Simulation summary

formula	symmetry	functional	mixing energy relative to In2PAs and Al2PAs in the P-4m2 structure [meV per atom]
In3AlP2As2	Fmm2, #42	PET-OMAD-S+D3(BJ) (machine-learned potential)	1.342